When Pca2₁ Hf0.5Zr0.5O2 with 6.25% Sr on cation sites, compensated by vacancies on 3.12% of O sites (biaxially strained (0%) (001) film, one Hf15Zr15Sr2O62 special quasi-random supercell, monodomain state, direction 1 the long axis and direction 3 the polar axis, with P measured from fluorite) is calculated with r²SCAN+rVV10, the clamped-ion piezoelectric constant e33 is 0.54 C/m2, the ionic contribution to the piezoelectric coefficient e33 is -2.01 C/m2 and the unrelaxed-ion elastic constant C33 is 413 GPa. When the gas-phase dissociation Mo(CO)2(CNMe) → Mo(CO)(CNMe) + CO (CNMe: methyl isocyanide) is calculated with B2GP-PLYP-D3(BJ)//ωB97X-D3(BJ) (remark: not checked against measurements; a ground state's spin is unsure), the bond dissociation energy at 0 K is 2.79 eV.